tetragonal SnPtS₄ (space group P-4m2) was studied in PBE0, where its theoretical band gap equals 3.0 eV.